Calculated properties

formula  space group  system  functional  remark  result
PbSe2Te3Zn4  R3m, rhombohedral  -  PET-MAD-S 1.6+D3(BJ) (machine-learned potential)  without LO-TO splitting  highest optical phonon frequency at Γ 217 cm-1
LaCuZn2  R3m  -  vdW-DF-C09  -  average DOS within approximately ±0.2 eV of the Fermi level 0.685 states/eV per atom; mean magnitude of the group velocity on the Fermi surface 3.995 10⁵ m/s
O8Pb2Ti3  C2/m, monoclinic  +0.5% biaxial strain in the (010) plane  SevenNet-l3i5 (machine-learned potential)  -  V/N 14.3 Å3/atom
ordered Cd0.2Hg0.2Zn0.6Se  R3m, rhombohedral  -  PBEsol  -  bulk modulus B0 58 GPa
ordered AlSCl0.5Br0.5  Cm, monoclinic  +2.4% biaxial strain in the (010) plane  HSE06+D3  -  longest Br bond length in the first coordination shell 2.241 angstrom; lattice strain perpendicular to the (010) planes -0.255 %
AlBO4Zn  I-4, tetragonal  +1.6% biaxial strain in the (001) plane  PBEsol  -  minimum optical phonon frequency ω_min at the Γ point (imaginary modes negative) 175.0 cm-1; average electronic part of the relative permittivity 3.205; direction-averaged n(0) 1.790; double refraction (ne − no) -0.014
C5Si4Ti  I-4, tetragonal  -  PET-OMAD-S (machine-learned potential)  without LO-TO splitting  highest optical phonon frequency at Γ 794 cm-1
AgInSe2 (silver indium selenide)  R-3m, rhombohedral  +1.5% biaxial strain in the (11-20) plane  r²SCAN+D4  -  average DOS within approximately ±0.2 eV of the Fermi level 0.213 states/eV per atom; mean magnitude of the group velocity on the Fermi surface 3.416 10⁵ m/s; strain energy 3.357 meV per atom; average in-plane stress (σxx + σyy)/2 (tensile > 0) 1.587 GPa